Calculated properties

compound  symmetry  system  functional  result  expt.
PbZnCu₂Se₄  I4̄, no. 82  -  r²SCAN-L  density of states within about 0.2 eV of the Fermi level 0.317 states/eV per atom  -
GaAlIn₂N₃Sb  Cm, no. 8  on the lattice of In2AlGaN3As  LDA  density of states within about 0.2 eV of the Fermi level 0.212 states/eV per atom  -
IrCaGe₂  R3̄m, no. 166  on the lattice of SrIrGe2  r2SCAN  density of states within about 0.2 eV of the Fermi level 0.583 states/eV per atom; mean Fermi velocity 4.235 10⁵ m/s  -
ZnPt₂Ni  P4/mmm, no. 123  on the lattice of NiCu2Zn  vdW-DF-C09  density of states within about 0.2 eV of the Fermi level 0.929 states/eV per atom; largest spin moment on one atom 0.000 μB  -
WHfSe₂Te₂  P6̄m2, no. 187  -  SOGGA  density of states within about 0.2 eV of the Fermi level 0.387 states/eV per atom  -
MgYAu2Cd2  P-3m1  +0.5% biaxial strain in the (0001) plane  HSE06  density of states within about 0.2 eV of the Fermi level 0.400 states/eV per atom; energy relative to the unstrained cell 0.621 meV/atom; mean in-plane stress, positive in tension 0.980 GPa  -
Ga₂NbZr₃N₂  P3m1, no. 156  on the lattice of Ti3NbGa2N2  HSE06  density of states within about 0.2 eV of the Fermi level 0.318 states/eV per atom  -
Ni₃Cu₂La  P6/mmm, no. 191  -  HSE06  density of states within about 0.2 eV of the Fermi level 0.333 states/eV per atom  -
AgVZr  P4/nmm, no. 129  -  SG4  density of states within about 0.2 eV of the Fermi level 0.861 states/eV per atom  -
Ta3In  P4/mmm  -  PBEsol  density of states within about 0.2 eV of the Fermi level 0.556 states/eV per atom; mean Fermi velocity 3.684 10⁵ m/s; shear modulus (Hill average) 80.20 GPa; Young's modulus (Hill average) 207.8 GPa; elastic constant C11 255.2 GPa; elastic constant C12 151.8 GPa  -
MgNbTi₂  P4/mmm, no. 123  on the lattice of Ti2NbIn  r²SCAN+D3(BJ)-ATM  density of states within about 0.2 eV of the Fermi level 1.222 states/eV per atom; mean Fermi velocity 2.707 10⁵ m/s  -
B2 MnRh  -  -  r2SCAN  density of states within about 0.2 eV of the Fermi level 0.816 states/eV per atom; mean Fermi velocity 4.077 10⁵ m/s; spin polarisation near the Fermi level 68.17 %; largest spin moment on one atom 3.763 μB  MnRh (tetragonal CuAu (L1_0) type, P4/mmm): ordered moment 2.3 μB (for Mn, 77 K, neutron diffraction)
Rh₂WMg  P4/mmm, no. 123  -  LDA (VWN)  density of states within about 0.2 eV of the Fermi level 0.606 states/eV per atom; mean Fermi velocity 5.613 10⁵ m/s  -
Au3Si  P63/mmc  -  r²SCAN-L  density of states within about 0.2 eV of the Fermi level 0.298 states/eV per atom  -
AlLi₂  Cmmm, no. 65  -  PBEsol  density of states within about 0.2 eV of the Fermi level 0.280 states/eV per atom  -
LaPdZnGe2  I-4m2  +1% biaxial strain in the (110) plane  MS2  density of states within about 0.2 eV of the Fermi level 0.249 states/eV per atom  -